DFT results

DD-RSH-CAM run on Ca3SiO [Imma], O vacancy (remark: further charges may be stable) finished: (0/+) donor level above the valence band = 0.05 eV, (0/+) donor level below the conduction band = 0.45 eV
DFT-HSE06 run on Mo1 Se16 W7 [P-6m2, #187], Se-on-W antisite, site 3k at 0.83 0.17 0.5 finished: (0/+) donor level above the valence band = 0.06 eV, (0/+) donor level below the conduction band = 1.42 eV, (−/0) acceptor level above the valence band = 0.85 eV, (−/0) acceptor level below the conduction band = 0.63 eV
r²SCAN+rVV10 with HSE06 band edges run on Bi1 Si1 Te3 [R-3, #148], Bi vacancy (remark: further charges may be stable; From another starting structure this defect rearranged the whole cell, so a lower form exists, its energies are upper limits, and its levels may be wrong) finished: (3−/2−) triple acceptor level above the valence band = 0.15 eV, (3−/2−) triple acceptor level below the conduction band = 1.09 eV
DD-RSH-CAM run on rutile titanium dioxide, Cu substituting for Ti (remark: further charges may be stable) finished: (2−/−) double acceptor level above the valence band = 0.98 eV, (2−/−) double acceptor level below the conduction band = 3.09 eV
r²SCAN with HSE06 band edges run on wollastonite (CaSiO3) [P-1], interstitial O finished: (+/2+) double donor level above the valence band = 0.43 eV, (+/2+) double donor level below the conduction band = 6.23 eV, (0/+) donor level above the valence band = 1.19 eV, (0/+) donor level below the conduction band = 5.47 eV, (2−/0) transition level above the valence band = 3.29 eV, (2−/0) transition level below the conduction band = 3.38 eV
DD-RSH-CAM run on 2H-tin disulfide [P-3m1, #164], S-on-Sn antisite (remark: further charges may be stable) finished: (0/+) donor level above the valence band = 0.45 eV, (0/+) donor level below the conduction band = 2.24 eV
DD-RSH-CAM run on C17H17NO4Zn [C2, #5], N vacancy finished: (0/+) donor level above the valence band = 1.42 eV, (0/+) donor level below the conduction band = 5.56 eV, (−/0) acceptor level above the valence band = 4.95 eV, (−/0) acceptor level below the conduction band = 2.03 eV
DFT-r2SCAN run on hafnium silicate [I4_1/amd, #141], vacancy–Ti defect pair (V_Hf–Ti_Hf) (remark: Ti_Hf–v_Hf(-4) may not be converged) finished: (4−/2−) transition level above the valence band = 1.25 eV
DD-RSH-CAM run on magnesium orthotellurate [R-3, #148], Mn substituting for Mg finished: (+/2+) double donor level above the valence band = 1.18 eV, (+/2+) double donor level below the conduction band = 6.05 eV, (0/+) donor level above the valence band = 2.91 eV, (0/+) donor level below the conduction band = 4.32 eV, (2−/0) transition level above the valence band = 6.87 eV, (2−/0) transition level below the conduction band = 0.36 eV
DFT-HSE06 run on monoclinic hafnium oxide, In–F defect pair (In_Hf–F_O) finished: (0/+) donor level above the valence band = 0.32 eV, (0/+) donor level below the conduction band = 5.36 eV, (2−/0) transition level above the valence band = 5.24 eV, (2−/0) transition level below the conduction band = 0.44 eV
r²SCAN+rVV10 with HSE06 band edges run on Mg2Cd3Se5 [I-4m2], Cd vacancy, site 4e at 0 0 0.2 finished: (2−/−) double acceptor level above the valence band = 1.29 eV, (2−/−) double acceptor level below the conduction band = 0.96 eV
DD-RSH-CAM run on Cd3SiO5 [P4/nmm], P on Si's site finished: (0/+) donor level above the valence band = 3.71 eV, (0/+) donor level below the conduction band = 0.02 eV
DFT-HSE06 run on ZrO2 [Pca21], Ni on Zr's site finished: (4−/3−) transition level above the valence band = 5.43 eV, (4−/3−) transition level below the conduction band = 0.08 eV
DFT-HSE06 run on Ag4 P2 S7 [C2/c, #15], Sr substituting for Ag, site 8f at 0.04 0.22 0.05 finished: (−/+) transition level above the valence band = 1.70 eV, (−/+) transition level below the conduction band = 1.20 eV
r²SCAN with HSE06 band edges run on YScO3 [P63cm], Mg on Sc's site finished: (−/0) acceptor level above the valence band = 1.00 eV, (−/0) acceptor level below the conduction band = 3.88 eV
r²SCAN+rVV10 with HSE06 band edges run on K1 Sb1 [P2_1/c, #14], Te substituting for Sb, site 4e at 0.32 0.6 0.29 finished: (0/+) donor level above the valence band = 0.55 eV, (0/+) donor level below the conduction band = 0.68 eV, (−/0) acceptor level above the valence band = 0.92 eV, (−/0) acceptor level below the conduction band = 0.31 eV
r²SCAN with HSE06 band edges run on pyrochlore scandium disilicate, Zr substituting for Sc finished: (0/+) donor level above the valence band = 4.66 eV, (0/+) donor level below the conduction band = 1.02 eV, (−/0) acceptor level above the valence band = 4.88 eV, (−/0) acceptor level below the conduction band = 0.79 eV
DFT-HSE06 run on CaAgP [P-62m], Ca vacancy finished: (−/0) acceptor level above the valence band = 0.02 eV, (−/0) acceptor level below the conduction band = 0.13 eV, (2−/−) double acceptor level above the valence band = 0.09 eV, (2−/−) double acceptor level below the conduction band = 0.06 eV
PBE0 run on β-gallium oxide, In–C defect pair (In_Ga–C_O) (remark: the host may rearrange around C_O–In_Ga(+2)) finished: (2+/3+) triple donor level above the valence band = 2.57 eV, (0/2+) transition level above the valence band = 2.70 eV
DD-RSH-CAM run on LSO (LSO), Cl substituting for O, site 8f at 0.02 0.1 0.9 finished: (0/+) donor level above the valence band = 7.16 eV, (0/+) donor level below the conduction band = 0.87 eV, (−/0) acceptor level above the valence band = 7.31 eV, (−/0) acceptor level below the conduction band = 0.72 eV
DD-RSH-CAM run on Ag1 As1 O4 Zn1 [I-4, #82], Mn substituting for Zn finished: (0/+) donor level above the valence band = 1.20 eV, (0/+) donor level below the conduction band = 3.64 eV
DFT-HSE06 run on Cd1 Se1 Te4 Zn4 [Imm2, #44], Li substituting for Cd finished: (−/0) acceptor level above the valence band = 0.04 eV, (−/0) acceptor level below the conduction band = 1.98 eV
DFT-HSE06 run on Cs2SO4 [Pnma], F on O's site, site 4c at 0.44 0.25 0.59 finished: (−/+) transition level above the valence band = 3.58 eV, (−/+) transition level below the conduction band = 3.44 eV
DFT-HSE06 run on orthorhombic La2TiO5, La vacancy, site 4c at 0.14 0.25 0.56 finished: (2+/3+) triple donor level above the valence band = 0.25 eV, (2+/3+) triple donor level below the conduction band = 4.88 eV, (−/0) acceptor level above the valence band = 1.38 eV, (−/0) acceptor level below the conduction band = 3.74 eV, (3−/−) transition level above the valence band = 1.72 eV, (3−/−) transition level below the conduction band = 3.40 eV